Calculated properties

compound & space group & case & method & average nearest-neighbor distance [Å] & slab thickness d between the centres of the outermost atoms [Å] & minimum distance between any two atoms [Å] \\
\hline
tetragonal Ge$_{2}$Hf$_{3}$ & P4/mbm & (1 0 0)-oriented surface, thickness t = 7.2 Å & GGA-PBE & 2.720 & 5.700 & 2.648 \\